| crystal | space group | system | method | nearest-neighbour Pd–P distance, charge state +1 [Å] |
|---|---|---|---|---|
| ordered InAs<sub>0.25</sub>P<sub>0.75</sub> | P-43m | palladium interstitial, an ordered alloy | r2SCAN+rVV10 | 2.42 |